Calculated properties

| Crystal | Symmetry | Case | Theory | Remark | Maximum local spin moment [μB] |
|---|---|---|---|---|---|
| VPt3S3Se5 | Cm | sheet, 2 layers | DFT-PBEsol | - | 1.347 |
| BaSr$_3$TiCoO$_8$ | No. 38 | - | DFT (r2SCAN) | - | 0.826 |
| Zn$_3$Mo$_2$O$_9$ | No. 11 | H-on-O substitution (H$_{\mathrm{O}}$) (site 7 of 7), 1 in 18 | r2SCAN+rVV10 | doubtful: the result may have an error that comes from the set-up or the analysis | 0.453 |
| (100) ferric arsenate surface | No. 31 | 11.6 Å film | hybrid DFT (HSE06) | not the ground state | 4.264 |